Computed values

r²SCAN run on Zr5Si3/4H-SiC(000-1) metal-semiconductor junction finished: interface energy E_int = 1.69 J/m2
r²SCAN run on Cu/CdSe(10-10) metal-semiconductor junction finished: interface energy E_int = 1.00 J/m2
r²SCAN run on Ta2Co on AlGaN2(000-1) finished: interface energy E_int = 0.93 J/m2
r²SCAN run on Al/BP(110) metal-semiconductor junction finished: interface energy E_int = 1.44 J/m2
r²SCAN run on Ba/InP(110) metal-semiconductor junction finished: interface energy E_int = -2.27 J/m2
r²SCAN run on Sm/CdSe(000-1) metal-semiconductor junction finished: interface energy E_int = -2.67 J/m2
r²SCAN run on YNi on AlGaN2(0001) finished: interface energy E_int = 0.42 J/m2
r²SCAN run on Zr5Ge3/ZnO(000-1) metal-semiconductor junction finished: interface energy E_int = -2.39 J/m2
r²SCAN run on HfRh3/GaSb(110) metal-semiconductor junction finished: interface energy E_int = 0.38 J/m2
r²SCAN run on Sc3Si5/Si(110) metal-semiconductor junction, with P segregated at the interface finished: interface energy E_int = 0.55 J/m2
r²SCAN run on VCoSi/O-terminated diamond(111) metal-semiconductor junction finished: interface energy E_int = -3.53 J/m2
r²SCAN run on Hf3Si2/ZnTe(110) metal-semiconductor junction finished: interface energy E_int = 1.05 J/m2